Computed values

At the r²SCAN+rVV10 level, B1-phase GaN with Zn occupying 4.17% and Sn occupying 4.17% of cation sites (zero pressure, one Ga$_{44}$Zn$_2$Sn$_2$N$_{48}$ SQS) shows an effective coordination number of Ga of 6.0, an average bond length of Ga of 2.109 Å, an effective coordination number of Sn of 6.0, an average bond length of Sn of 2.150 Å, an effective coordination number of Zn of 6.0 and an average bond length of Zn of 2.196 Å. According to r²SCAN+rVV10, Sr/Hf co-substituted GaN in the layered hexagonal phase, kept flat, with cation-site fractions of 4.17% and 4.17%, respectively (zero pressure, one Ga$_{44}$Sr$_2$Hf$_2$N$_{48}$ SQS) has an effective coordination number of Ga of 3.6, an average bond length of Ga of 1.951 Å, an effective coordination number of Sr of 4.7, an average bond length of Sr of 2.351 Å, an effective coordination number of Hf of 4.6 and an average bond length of Hf of 2.096 Å. At the r²SCAN+rVV10 level, zinc blende GaN with Li on 8.33% of the cation sites and Ti on 16.7% of the cation sites (stress-free, one quasi-random Ga36Ti8Li4N48 cell) shows an effective coordination number of Ga of 3.9, an average bond length of Ga of 1.944 Å, an effective coordination number of Li of 3.8, an average bond length of Li of 2.022 Å, an effective coordination number of Ti of 3.9 and an average bond length of Ti of 1.916 Å.